orthorhombic ordered Si0.5Sn0.5 in No. 58 by SevenNet-0 (machine-learned potential) => Debye temperature (elastic) 215.8 K
cubic Fe3Nb in No. 221 by PBEsol => Debye temperature (elastic) 456.7 K
trigonal GaNiInF6 in No. 149 by PBEsol => Debye temperature (elastic) 251.4 K
orthorhombic CuAg7 in No. 69 by r2SCAN => Debye temperature (elastic) 220.7 K
HgZnSSe in P63mc by PBEsol => Debye temperature (elastic) 206.4 K
tetragonal CoRh2Nb in No. 123 by PBEsol => Debye temperature (elastic) 520.1 K
rhombohedral SnSc2CdO6 in No. 146, using the MgSc2SnO6 cell parameters by PBEsol => Debye temperature (elastic) 488.1 K
tetragonal Li in No. 139 by PBEsol => Debye temperature (elastic) 386.0 K; vs measured: Li (phase not stated): Debye temperature = 344 K (mostly from low-temperature calorimetry)
orthorhombic Sn2RuZr4Hf2 in No. 38 by PBEsol => Debye temperature (elastic) 279.8 K
monoclinic CoY3C4 in No. 12, using the Ca3CoC4 cell parameters by PBEsol => Debye temperature (elastic) 353.1 K
K2MnSe2 in Ibam by PBEsol (remark: not the ground state) => Debye temperature (elastic) 185.9 K
trigonal SnPbMgTe3 in No. 156 by r2SCAN => Debye temperature (elastic) 203.2 K